DFT results

## Pb2SnSSe2(11-20) (P-3m1), 4.2 Å slab
LDA results
calculated electronic band gap: 1.21 eV

## B3 LiCl(110), 7.7 Å slab
HSE06 results
calculated electronic band gap: 7.17 eV
lab value: bulk LiCl (NaCl structure, Fm-3m): band gap 9.4 eV

## Cs2CaI4(100) (I4/mmm), 15.1 Å slab
PBEsol results
calculated electronic band gap: 3.63 eV

## Fe2Pt3 (Fdd2)
r2SCAN results
calculated electronic band gap: 0.00 eV

## TaRh2 (I4_1/amd)
HISS results
calculated electronic band gap: 0.00 eV

## MgCdZnTe3(010) (Imm2), 8.9 Å slab
HSEsol+SOC results
calculated electronic band gap: 2.40 eV

## PbTi2O5 (Pmmn)
HSE06 results
calculated electronic band gap: 4.07 eV

## TaSe2 (P-6m2)
r2SCAN+rVV10 results
calculated electronic band gap: 0.00 eV
lab value: TaSe2 (2H, P63/mmc): band gap 0 eV (a metal, no gap)

## AuO(110) (P2_1/c), 7.8 Å slab
HISS results
calculated electronic band gap: 0.98 eV

## ordered Mg0.2Cd0.8O(100) (I-4), 15.7 Å slab
HSE03 results
calculated electronic band gap: 0.67 eV

## TaV4S8 (C2/m)
r2SCAN results
remark: doubtful: the gap is so narrow that the bands may be crossed or inverted
calculated electronic band gap: 0.05 eV

## PdSnSe4 (P2/m), sheet, 1 layer
HSE06+D3(BJ) results
calculated electronic band gap: 1.18 eV

## CdSbSe2I(100) (C2/m), 13.5 Å slab
rev-vdW-DF2 results
calculated electronic band gap: 0.52 eV

## ScPd7Ge2(100) (I4/mmm), 4.0 Å slab
r2SCAN results
calculated electronic band gap: 0.00 eV

## NaTl2AlF6(110) (Fm-3m), 11.7 Å slab
r2SCAN+rVV10 results
calculated electronic band gap: 4.49 eV

## SrSnO3 (R-3c)
B3LYP results
calculated electronic band gap: 3.76 eV
lab value: SrSnO3 (perovskite, Pnma): optical gap 4.06 eV